Simulation summary

Task: estimate the MACE-MPA-0 (machine-learned potential) result for rhombohedral Cr2HfC2 in R-3m.
Answer: formation energy -0.28 eV/atom

Task: estimate the DFT-PBEsol result for tetragonal PdZr in P4/nmm.
Answer: bulk modulus 138 GPa

Q: What does PBEsol+SOC give for ReTe2Cl12 in P-1 (+2.4% uniaxial strain along [001])?
A: The net magnetic moment is 0.20 μB/atom.

Q: What does PBEsol+D3(BJ) give for orthorhombic GaAlS2Se in Cmc21 ((010) in-plane biaxial strain of -0.8%)?
A: The calculated smallest direct gap is 2.397 eV.

Q: What does AM05 give for hexagonal Zn3Mg3Ni4Sr2 in P6/mmm?
A: The volume is 18.2 Å³/atom.

Task: estimate the DFT (LDA) result for UNiSb in P63/mmc.
Answer: spin polarisation near the Fermi level 9.58 % and largest spin moment on one atom 1.325 μB

Q: What does PBEsol+DMFT give for CoTiN2 in P3m1?
A: The largest lasting moment of a d shell in the paramagnet is 0.653 μB, the largest instantaneous moment of a d shell is 1.703 μB and the mass enhancement of the quasiparticles is 1.812.

Task: estimate the DFT-PBEsol result for orthorhombic GeIrSi in Pnma.
Answer: volume 15.3 Å³/atom